DFT results

Formula	System	Method	Remark	¹⁷O C_Q [MHz]	EFG asymmetry parameter η
reduced-density amorphous InGaZnO4 (ρ = 5.53 g cm⁻³)	O atom (bonded to 1 In and 2 Ga at 1.84 to 2.23 Å), defect-free, quenched sample 4	r²SCAN	such values missed their lab check; a learned potential made the glass; the sign means little, as η is near 1	5.15	0.95